Calculated properties

1. pristine GaAs(110) after an uptake of 3.0 Cl atoms nm⁻², recoil ejection of As from the surface, kick along the outward normal to the As atom, which has 2 As-Ga and 1 As-As bonds to the surface and lies 0.50 Å below the highest atom, 1.35 nm² cell at 0 K, one trajectory after a recoil of 6.337 eV: r2SCAN molecular dynamics spin moment inside the atomic spheres of the arsenic at 14.42 fs 0.00 Bohr magnetons, spin moment inside the atomic spheres of the arsenic at 27.38 fs 0.00 Bohr magnetons, spin moment inside the atomic spheres of the arsenic at 47.23 fs 0.61 Bohr magnetons, spin moment inside the atomic spheres of the arsenic at 73.39 fs 1.12 Bohr magnetons, spin moment inside the atomic spheres of the arsenic at 104.65 fs 1.20 Bohr magnetons, spin moment inside the atomic spheres of the arsenic at 140.37 fs 1.25 Bohr magnetons